Simulation summary

cubic In4AsN3 (P-43m, no. 215) by r2SCAN0 (remark: doubtful: the k-mesh, or the interpolation on it, may be too coarse) => computed direct gap E_g,dir 0.640 eV
trigonal ordered AlSe0.75S0.25 (P3m1, no. 156), biaxially strained by +1.5% in the (0001) plane by r2SCAN+D3(BJ) => computed direct gap E_g,dir 2.467 eV